Simulation summary

## Co2IrMn3Si6 in C2/m
SevenNet-0 (machine-learned potential) results
bulk modulus: 188 GPa

## Ti4AgAl5 in P4/mmm
MACE-MPA-0 (machine-learned potential) results
bulk modulus: 119 GPa

## TaAs2 in C2/m, +2.25% shear strain between [010] and [001]
WC results
energy relative to the unstrained cell: 2.991 meV/atom
shear stress: 2.394 GPa

## As3B2Ga in P63mc, +1% (0001) biaxial strain, out-of-plane dimension fixed
r²SCAN results
mean distance to the nearest neighbour: 2.147 Å
shortest distance from As to its first shell of neighbours: 2.083 Å
longest distance from As to its first shell of neighbours: 2.438 Å

## Ag2O2PtSe2Sr2 in I4/mmm
PBEsol results
elastic constant C33: 79.56 GPa
elastic constant C44: 24.74 GPa
Poisson's ratio (Hill average): 0.335
longitudinal speed of sound in a polycrystal: 3.927 km/s
transverse speed of sound in a polycrystal: 1.956 km/s
elastic Debye temperature: 247.3 K

## CrGeO3 in Pmma, ferromagnetic configuration
rVV10 results
remark: doubtful
lattice constant a: 8.295 Å
lattice constant b: 3.101 Å
lattice constant c: 4.837 Å

## MgMn4Se2Te3 in I-4m2, (110)-layered antiferromagnetic order
GW (G₀W₀@r2SCAN) results
computed band gap: 3.23 eV

## Ni2Si5Zr in I4/mmm
PBEsol results
energy of formation: -0.33 eV/atom